DD-PBE0 on HSE06 geometries gives a defect pair of a substitutional C impurity at the B site and a vacant N site (CB–VN) in h-boron nitride (at the measured lattice, charge -1, spin 1/2, about C1 symmetry, nucleus: B with 3 N at 1.46 to 1.56 Å, 3.03 Å from the atom with the most spin) (remark: this charge is never the stable one) an a_iso(¹¹B) of -1.26 MHz, a ¹¹B anisotropic hyperfine constant b (A∥ = a + 2b) of 0.93 MHz, a C_Q(¹¹B) of 3.24 MHz and a Voronoi atomic spin population ρ of 0.019 electrons.